| Crystal | Case | Method | Remark | Result |
|---|---|---|---|---|
| Ti substituting for W at the tetragonal WSi2(110)/N-terminated TiN(111) coincidence interface | A = 0.71 nm² per solute, coincidence lattice of 4:9 surface meshes, azimuthal rotation 0.2°, TiN strained by 1.2% and 0.4% | DFT-PBEsol | not checked against measurements; an idealized interface, with no sites tried inside the TiN | min E_seg vs. substitutional solute in bulk WSi2 (E_seg < 0: segregation favored) -2.01 eV |
| Mg on the Si site at the (114)[1-10] symmetric tilt grain boundary in C11b WSi2 | Si substitutional site, 2.6 Å off the boundary plane, 1 solute/0.82 nm² | DFT-r2SCAN | not checked against measurements | impurity segregation energy with respect to a substitutional lattice site in bulk WSi2 (negative if bound) -0.04 eV |